{"compound": "a-HfO2/a-InGa3Zn2O8 stack", "system": "O atom (bonded to 2 Ga at 1.89 to 1.96 Å, 1 In at 2.14 Å and 1 Zn at 2.22 Å; 3.6 Å from the defect's centre; 2.6 Å into the amorphous InGa3Zn2O8 from the interface) at an O vacancy with 2 N in place of 2 O beside it (charge +6; 0.5 Å into the amorphous InGa3Zn2O8 from the interface) in a stack", "method": "r2SCAN ΔSCF on HSE06 geometries", "remark": "atoms' shifts narrowly missed their lab check; one small model of the interface; includes a wider rearrangement of the stack; an unsure alignment; atoms move off their sites; the defect has rebonded away from its first site", "core-level O 1s binding-energy shift (relative to the mean line inside the amorphous InGa3Zn2O8 without the defect) [eV]": 1.04}
{"compound": "GeO2 on Ge(001)", "system": "O atom (bonded to 2 Ge at 1.72 to 1.73 Å with an angle of 158°; 3.6 Å from the defect's centre; 2.9 Å into the amorphous GeO2 from the interface) at a Ge dangling bond (backed by two Ge and one O) with added F (charge 0; 0.1 Å into the Ge from the interface) in a stack", "method": "HSE06 ΔSCF", "remark": "atoms' shifts narrowly missed their lab check; one small model of the interface", "core-level O 1s binding-energy shift (relative to the mean line inside the amorphous GeO2 without the defect) [eV]": -0.20}
{"compound": "amorphous Ga-Zn oxide (Ga:Zn = 1:5)", "system": "O atom (neighbours Zn at 1.78 Å (which has 3 O), Zn at 1.91 Å (4 O), Zn at 1.91 Å (4 O); 3.05 Å from the defect) at an O vacancy holding one H (charge +1; as H on metal; the missing O was bonded to 1 Ga and 2 Zn; nearest metals Ga at 1.8 Å, Zn at 1.9 Å, Zn at 2.4 Å, Zn at 3.3 Å and Zn at 3.6 Å)", "method": "r2SCAN ΔSCF", "remark": "not checked against measurements; a learned potential made the glass; without the cell's charged background, about 0.2 eV higher per unit of positive charge", "core-level O 1s binding-energy shift (relative to its element's mean in the defect-free film) [eV]": -0.22}
{"compound": "α-cristobalite SiO2 (101) with silanol number αOH = 4.9 nm⁻² (single silanols)", "system": "O atom (in C4H12NO3Si; bonded to 2 O; accepting an H bond from O) of the adsorbed product of the step O-SiH2(NEt2)* + O3 → O-SiH2(NEtCHMe-OOOH)* (earlier: SiH2(NEt2)2 binds at O-H and loses NEt2 as HNEt2), coverage = 0.61/nm2", "method": "r2SCAN ΔSCF on r2SCAN+rVV10 geometries", "remark": "not checked against measurements; the product may have lower forms; less sure, as electrons probably drifted into a level that the hole pulls down", "core-level O 1s binding-energy shift (relative to O bonded to 2 O in gaseous O3) [eV]": -6.67, "final-state (screening) part of the O 1s shift (relative to O bonded to 2 O in gaseous O3) [eV]": -2.46}
{"compound": "amorphous ternary oxide containing indium and gallium in a mole ratio of 1 to 1", "system": "O atom (neighbours Ga at 1.85 Å (which has 4 O), In at 2.15 Å (5 O), In at 2.22 Å (6 O), In at 2.23 Å (5 O); 1.47 Å from the defect) at an O vacancy (charge +2; the missing O was bonded to 3 In and 1 Ga; nearest metals In at 2.0 Å, In at 2.1 Å, Ga at 2.3 Å, In at 2.5 Å and Ga at 3.3 Å)", "method": "LAK ΔSCF on r2SCAN geometries", "remark": "not checked against measurements; a learned potential made the glass; without the cell's charged background, about 0.2 eV higher per unit of positive charge", "core-level O 1s binding-energy shift (relative to its element's mean in the defect-free film) [eV]": 0.54}
{"compound": "amorphous ternary oxide containing indium and gallium in a mole ratio of 1 to 5", "system": "O atom (neighbours Ga at 1.87 Å (which has 4 O), Ga at 1.88 Å (5 O), Ga at 1.91 Å (5 O)), pristine, quenched model 7", "method": "LAK ΔSCF on r2SCAN geometries", "remark": "not checked against measurements; a learned potential made the glass", "core-level O 1s binding-energy shift (relative to its element's mean in the defect-free film) [eV]": 0.63}
{"compound": "alpha-Al2O3", "space_group": "R-3c", "system": "La on Al's site next to interstitial Cu, charge +1, atom: O with 3 Al at 1.81 to 1.86 Å and 1 La at 2.54 Å, 2.5 Å from the defect", "method": "HSE06 ΔSCF on r2SCAN geometries", "remark": "such values missed their lab check", "core-level O 1s binding-energy shift (relative to the perfect crystal) [eV]": 0.15}
{"compound": "rhombohedral LaAlO3", "space_group": "R-3c", "system": "vacancy of Al next to interstitial H, charge -2, atom: O with 1 H at 0.98 Å, 1 Al at 1.93 Å and 4 La at 2.48 to 2.88 Å, 1.0 Å from the defect", "method": "HSE06 ΔSCF on r2SCAN geometries", "remark": "such values missed their lab check", "core-level O 1s binding-energy shift (relative to the perfect crystal) [eV]": 1.39}
{"compound": "amorphous ternary oxide containing indium and gallium in a mole ratio of 2 to 1", "system": "O atom (neighbours Ga at 1.88 Å (which has 5 O), In at 2.07 Å (5 O), In at 2.22 Å (6 O); 3.53 Å from the defect) at an O vacancy (charge +2; the missing O was bonded to 2 In and 1 Ga; nearest metals Ga at 2.6 Å, In at 2.6 Å, In at 2.8 Å, In at 3.2 Å and In at 3.4 Å)", "method": "HSE06 ΔSCF on r2SCAN geometries", "remark": "not checked against measurements; a learned potential made the glass; includes a lasting rearrangement of the glass; without the cell's charged background, about 0.2 eV higher per unit of positive charge", "core-level O 1s binding-energy shift (relative to its element's mean in the defect-free film) [eV]": -0.22}
{"compound": "amorphous In-Ga-Zn oxide (In:Ga:Zn = 10:1:1)", "system": "O atom (of a hydroxyl; neighbours In at 2.10 Å (which has 6 O), In at 2.26 Å (6 O), In at 2.32 Å (5 O); H at 0.975 Å; 0.98 Å from the defect) at two interstitial H from a split H2 (charge 0; as one H on metal and a hydroxyl; the metals nearest to either H are In at 1.9 Å, In at 2.0 Å, In at 2.5 Å, In at 2.6 Å and In at 2.7 Å)", "method": "HSE06 ΔSCF on r2SCAN geometries", "remark": "a learned potential made the glass", "core-level O 1s binding-energy shift (relative to its element's mean in the defect-free film) [eV]": 1.73}
{"compound": "Al2O3 on Ge(001)", "system": "O atom (bonded to 4 Al at 1.79 to 2.08 Å; 2.5 Å from the defect's centre; 2.9 Å into the amorphous Al2O3 from the interface) at an O vacancy (charge +2; 3.5 Å into the amorphous Al2O3 from the interface) in a stack", "method": "HSE06 ΔSCF", "remark": "atoms' shifts narrowly missed their lab check; one small model of the interface; includes a wider rearrangement of the stack", "core-level O 1s binding-energy shift (relative to the mean line inside the amorphous Al2O3 without the defect) [eV]": 1.39}
{"compound": "amorphous InGaZnO_x (In/Ga/Zn molar ratio 5/1/6)", "system": "O atom (neighbours In at 2.02 Å (which has 5 O), In at 2.08 Å (5 O), In at 2.17 Å (6 O), In at 2.58 Å (6 O)), pristine, quenched model 6", "method": "r2SCAN ΔSCF", "remark": "not checked against measurements; a learned potential made the glass", "core-level O 1s binding-energy shift (relative to its element's mean in the defect-free film) [eV]": -0.17}
{"compound": "a-Al2O3/a-SiO2 stack", "system": "O atom (bonded to 1 Si at 1.60 Å and 1 Al at 1.76 Å with an angle of 131°; 5.1 Å from the defect's centre; 0.5 Å into the amorphous Al2O3 from the interface) at an O vacancy (charge 0; 2.6 Å into the amorphous Al2O3 from the interface) in a stack", "method": "r2SCAN ΔSCF on HSE06 geometries", "remark": "atoms' shifts narrowly missed their lab check; one small model of the interface", "core-level O 1s binding-energy shift (relative to the mean line inside the amorphous Al2O3 without the defect) [eV]": -0.51}
{"compound": "monoclinic HfO2(001) on amorphous SiO2", "system": "O atom (bonded to 3 Hf at 2.05 to 2.14 Å; 0.4 Å from the defect's centre; 3.2 Å into the monoclinic HfO2 from the interface) at an O vacancy (charge +2; 3.5 Å into the monoclinic HfO2 from the interface) in a stack", "method": "r2SCAN ΔSCF on HSE06 geometries", "remark": "atoms' shifts narrowly missed their lab check; one small model of the interface; atoms move off their sites; the defect has rebonded away from its first site", "core-level O 1s binding-energy shift (relative to the mean line inside the monoclinic HfO2 without the defect) [eV]": 0.71}
{"compound": "amorphous ternary oxide containing gallium and zinc in a mole ratio of 1 to 1", "system": "O atom (neighbours Ga at 1.84 Å (which has 4 O), Ga at 1.86 Å (4 O), Zn at 1.95 Å (4 O)), pristine, quenched model 6", "method": "LAK ΔSCF on r2SCAN geometries", "remark": "not checked against measurements; a learned potential made the glass", "core-level O 1s binding-energy shift (relative to its element's mean in the defect-free film) [eV]": 0.42}
{"compound": "amorphous ternary oxide containing gallium and zinc in a mole ratio of 5 to 1", "system": "O atom (of a hydroxyl; neighbours Ga at 1.97 Å (which has 4 O), Ga at 2.22 Å (5 O), Zn at 2.22 Å (5 O); H at 0.972 Å; 0.97 Å from the defect) at interstitial H (charge -1; as a hydroxyl; nearest metals Ga at 2.2 Å, Zn at 2.5 Å, Ga at 2.5 Å, Ga at 2.7 Å and Ga at 3.1 Å)", "method": "LAK ΔSCF on r2SCAN geometries", "remark": "a learned potential made the glass; metals trap two of the electrons; includes a lasting rearrangement of the glass; without the cell's charged background, about 0.2 eV higher per unit of positive charge", "core-level O 1s binding-energy shift (relative to its element's mean in the defect-free film) [eV]": 0.24}